First-principles data

## monoclinic zirconia, Ca_Zr–Ta_Zr, charge -2, spin 1/2, about C1 symmetry, nucleus: Zr with 7 O at 1.98 to 2.34 Å, 3.9 Å from the atom with the most spin
hybrid DFT (HSE06) results
remark: hardly checked against measurements for such a metal; the isotropic part is numerically unsure by about 3 MHz; the isotropic part lacks core polarization
isotropic hyperfine parameter a for zirconium-91: 6.19 MHz